DFT results

Calculations on Al$_{2}$VO$_{5}$ (Cmcm) with r2SCAN+U with independent particles and r2SCAN+U's gap yield an ε$_{∞}$ (IPA) of 4.52, an absorption coefficient at 589 nm of 0.60 per μm and a theoretical maximum solar cell efficiency for a film 30 nm thick of 1.3 %.
Calculations on Y5W2O12 (C2/m) with r2SCAN+U with independent particles and r2SCAN+U's gap yield an ε$_{∞}$ (IPA) of 5.01, an absorption coefficient at 589 nm of 0.35 per μm and a theoretical maximum solar cell efficiency for a film 30 nm thick of 4.9 %.
With r2SCAN+U with independent particles and r2SCAN+U's gap, we obtain for GeVO4 (I41md) an ε$_{∞}$ (IPA) of 6.39, an absorption coefficient at 589 nm of 1.79 per μm and a theoretical maximum solar cell efficiency for a film 50 nm thick of 9.5 %.
With r2SCAN+U with independent particles and r2SCAN+U's gap, we obtain for LuWO$_{4}$ (P2/c) an ε$_{∞}$ (IPA) of 5.03, an absorption coefficient at 589 nm of 1.44 per μm and a theoretical maximum solar cell efficiency for a film 30 nm thick of 1.83 %.
With r2SCAN with independent particles and HSE06's gap, we obtain for HfZr$_{2}$N$_{4}$ (Cmcm) an ε$_{∞}$ (IPA) of 9.96, a theoretical maximum solar cell efficiency for a film 500 nm thick of 12.7 % and an absorption coefficient at 589 nm of 19.63 per μm.